| crystal | symmetry | case | method | mean atomic volume [Å3/atom] |
|---|---|---|---|---|
| AlInSb2 | P-4m2 | -1.5% isotropic strain within the (001) plane | DFT (PBEsol) | 31.1 |